Mo3Re2S7Te3 [Cm] by rVV10 → density of states N(E) averaged over approximately EF ± 0.4 eV 0.227 states/eV per atom
Ti2Sn3Se10 [C2/m], sheet, 1 layer by r2SCAN+D3(BJ) → E_form -0.65 eV/atom